1. substitutional Ni on the Ti site 4.5 Å below the Si-terminated C49-TiSi2(021) surface, a shortest, c intermediate, b longest axis, Ni relaxes off-site: RPBE on rescaled rev-vdW-DF2 geometries (remark: the same calculation in rev-vdW-DF2 missed its lab check on pure metals; the real surface would probably be partly covered by its own adatoms) E_f(Ni_Ti) referenced to solid Ti and FM bulk Ni 2.34 eV
2. Mg in place of one N atom 4.8 Å below the N-terminated ε-TaN(10-11) surface: RPBE on rescaled rev-vdW-DF2 geometries (remark: the same calculation in rev-vdW-DF2 missed its lab check on pure metals; metastable, as a structure with a displaced host atom lies over 1 eV lower) Mg-for-N substitution energy vs. solid Mg (Mg source) and NH3(g) less 3/2 H2 (N sink) 9.29 eV
3. Ga_Si in Ti5Si3(0001) (top surface layer, Si/Ti-terminated): RPBE on rescaled rev-vdW-DF2 geometries (remark: the same calculation in rev-vdW-DF2 missed its lab check on pure metals) formation energy of substitutional Ga at the Si site relative to GaH3(g) − 3/2 H2(g) and Si(s) -0.45 eV, seg. energy (ref. like site at depth 5.1 Å, negative favors this site) -0.17 eV
4. Ir_Si in IrSi(011) (Si termination, depth 1.5 Å), indexed with b < a < c: RPBE on rescaled rev-vdW-DF2 geometries (remark: the same calculation in rev-vdW-DF2 missed its lab check on pure metals; a whole plane shifted sideways, so it may depend on the slab's size) Ir_Si defect formation energy with chemical potentials from solid Ir and solid Si 2.58 eV
5. single Ni-for-Ti substitution 0.8 Å under the mixed Si–Ti termination of TiSi(210), unit-cell axes b < c < a: RPBE on rescaled rev-vdW-DF2 geometries (remark: the same calculation in rev-vdW-DF2 missed its lab check on pure metals) E_f(Ni_Ti) referenced to solid Ti and FM bulk Ni 1.39 eV, seg. energy (ref. like site at depth 5.1 Å, negative favors this site) -0.66 eV
6. amorphous Mo2C with one Mo atom replaced by Y, site average: r²SCAN (remark: not checked against measurements; a learned potential made the glass) E_f of the substitutional defect relative to bulk Y and bulk Mo 0.83 eV
7. Ti in place of one Al atom 5.7 Å below the Al-terminated NiAl(100) surface: BEEF-vdW on rescaled rev-vdW-DF2 geometries (remark: the same calculation in rev-vdW-DF2 missed its lab check on pure metals; the clean slab may be magnetic) Ti_Al defect formation energy with chemical potentials from solid Ti and solid Al 0.56 eV
8. amorphous Hf41Si11N48 with one Hf atom replaced by P, site average: r²SCAN (remark: not checked against measurements; a learned potential made the glass) E_f of the substitutional defect relative to bulk P and bulk Hf 2.97 eV
9. amorphous Cu50Zr50 with one Cu atom replaced by Zr, site average: r²SCAN (remark: not checked against measurements; a learned potential made the glass) E_f of the substitutional defect relative to bulk Zr and bulk Cu 1.32 eV
10. substitutional Sc at the Ta site 4.2 Å below the Si-terminated TaSi2(10-12) surface: RPBE on rescaled rev-vdW-DF2 geometries (remark: the same calculation in rev-vdW-DF2 missed its lab check on pure metals) Sc_Ta defect formation energy with chemical potentials from solid Sc and solid Ta 0.53 eV
11. amorphous Cu50Ta50 with one Cu atom replaced by Y, site average: RPBE on r2SCAN geometries (remark: not checked against measurements; a learned potential made the glass; only 2 sites gave a value) E_f of the substitutional defect relative to bulk Y and bulk Cu 1.42 eV
12. hexagonal MoSi2(10-11), Si-terminated, with one top-plane Si replaced by Ir: r2SCAN+rVV10 on rescaled rev-vdW-DF2 geometries (remark: the same calculation in rev-vdW-DF2 missed its lab check on pure metals; metastable, as a structure with a displaced host atom lies lower) Ir_Si defect formation energy with chemical potentials from solid Ir and solid Si 1.49 eV, seg. energy (ref. like site at depth 4.5 Å, negative favors this site) -0.44 eV
13. Zr on W's site in amorphous W64B20N16, mean over sites: r²SCAN (remark: not checked against measurements; a learned potential made the glass) E_f of the substitutional defect relative to bulk Zr and bulk W -0.58 eV
14. Rh in place of one Ni atom 4.4 Å below the Ni-terminated δ-Ni2Si(100) surface, axes b < a < c: rev-vdW-DF2 (remark: this method missed its lab check on pure metals; the clean slab may be magnetic) substitution energy ΔE_sub (Rh source: solid Rh, Ni sink: bulk ferromagnetic Ni) -0.28 eV
15. substitutional Sc at the Pt site 1.0 Å below the Si-terminated PtSi(011) surface, lattice constants ordered b < a < c, scandium displaced from the site upon relaxation: RPBE on rescaled rev-vdW-DF2 geometries (remark: the same calculation in rev-vdW-DF2 missed its lab check on pure metals) Sc_Pt defect formation energy with chemical potentials from solid Sc and solid Pt 0.10 eV, seg. energy (ref. like site at depth 4.0 Å, negative favors this site) -0.40 eV
16. amorphous NbN with one Nb atom replaced by Na, site average: PBEsol on r2SCAN geometries (remark: not checked against measurements; a learned potential made the glass) E_f of the substitutional defect relative to bulk Na and bulk Nb 1.89 eV
17. Sn in place of one Si atom 0.4 Å below the Sc-terminated ScSi(010) surface, axes c < a < b: r2SCAN+rVV10 on rescaled rev-vdW-DF2 geometries (remark: the same calculation in rev-vdW-DF2 missed its lab check on pure metals) substitutional defect formation energy with chemical potentials from solid α-Sn and solid Si 0.39 eV
18. Pd in place of one W atom 2.2 Å below the W(110) surface: rev-vdW-DF2 (remark: this method missed its lab check on pure metals) Pd_W defect formation energy with chemical potentials from solid Pd and solid W 1.12 eV, seg. energy (ref. like site at depth 4.4 Å, negative favors this site) -0.08 eV
19. substitutional hydrogen impurity on a host site 0.7 Å below the stepped (211) face of rhodium, H off-centre in the vacancy, vacancy formation energy included: rev-vdW-DF2 (remark: this method missed its lab check on pure metals) ΔE_sub for H replacing Rh, gas-phase ½ H2 and solid Rh references 0.73 eV, seg. energy (ref. like site at depth 4.5 Å, negative favors this site) -1.11 eV
20. amorphous Ni50Ta50 with one Ni atom replaced by Bi, site average: RPBE on r2SCAN geometries (remark: not checked against measurements; a learned potential made the glass; only 2 sites gave a value) E_f of the substitutional defect relative to bulk Bi and bulk Ni 2.54 eV
21. amorphous ZrB2 with one Zr atom replaced by Au, site average: r²SCAN (remark: not checked against measurements; a learned potential made the glass) E_f of the substitutional defect relative to bulk Au and bulk Zr 2.89 eV
22. one scandium atom incorporated on the aluminum sublattice of CoAl at 2.1 Å below the Al/Co-terminated (110) face: rev-vdW-DF2 (remark: this method missed its lab check on pure metals) Sc_Al defect formation energy with chemical potentials from solid Sc and solid Al 0.58 eV, seg. energy (ref. like site at depth 4.1 Å, negative favors this site) -0.04 eV
23. Zr in place of one Ru atom in the top plane of the Al/Ru-terminated RuAl(110) surface: RPBE on rescaled rev-vdW-DF2 geometries (remark: the same calculation in rev-vdW-DF2 missed its lab check on pure metals) Zr_Ru defect formation energy with chemical potentials from solid Zr and solid Ru -0.64 eV, seg. energy (ref. like site at depth 4.2 Å, negative favors this site) -0.96 eV
24. Pt on W's site in amorphous Ni55W45, mean over sites: r²SCAN (remark: not checked against measurements; a learned potential made the glass; only 1 site gave a value) E_f of the substitutional defect relative to bulk Pt and bulk W -0.30 eV